Computed values

Calculations on Ge2As2Te5 (space group P-3m1) (+1.6% (0001) biaxial strain, out-of-plane dimension fixed) with rev-vdW-DF2 yield a strain energy of 4.842 meV per atom and a mean in-plane stress (negative in compression) of 1.728 GPa. Calculations on Al2YLaO6 (space group R32) (-0.5% uniaxial strain parallel to [0001]) with SevenNet-l3i5+D3(BJ) (machine-learned potential) yield a strain energy of 0.266 meV per atom and a uniaxial stress σ (positive in tension) of -1.617 GPa.